Formula; Case; Method; Remark; (4+/2+) level relative to the valence band maximum [eV]; (4+/2+) level's depth below the conduction band minimum [eV]; (2+/+) level relative to the valence band maximum [eV]; (2+/+) level's depth below the conduction band minimum [eV]; (+/0) level relative to the valence band maximum [eV]; (+/0) level's depth below the conduction band minimum [eV]
rock-salt PbSe; C interstitial (C_i); r2SCAN+rVV10 with HSE06 band edges; "a lower state may be missing; spin-orbit coupling matters here, and is left out; a charge may not be stable; this method missed its lab check"; 0.03; 0.69; 0.04; 0.68; 0.08; 0.64